Computed values

Compound & Space group & Method & Remark & Result & measured \\
\hline
trigonal SnMoS3Te & P3m1 & DFT-PBEsol & doubtful: it includes the strain energy of another functional's geometry & energy of formation -0.29 eV/atom & - \\
hexagonal CoGe2 & P-62m & DFT-r2SCAN & - & volume 14.1 Å³/atom & - \\
pyrochlore La2Hf2O7 & Fd-3m & DFT-PBEsol & - & static permittivity 27.8 & La2Hf2O7 (pyrochlore, Fd-3m): static permittivity 22 (298 K, approximate, 25 nm epitaxial film on Si(001), high frequency, C-V accumulation capacitance) \\
AlB2-type HfB2 & P6/mmm & PET-OMAD-S (machine-learned potential) & - & lowest optical phonon at the zone centre (negative if imaginary) 416.0 cm⁻¹ & - \\